According to PBEsol, Ti₅TaN₆ (space group C2/m) (remark: without LO-TO splitting) has a highest zone-center phonon frequency of 615 cm-1.

According to PBEsol, BaTlAs (space group P3m1) (remark: without LO-TO splitting) has a highest zone-center phonon frequency of 142 cm-1.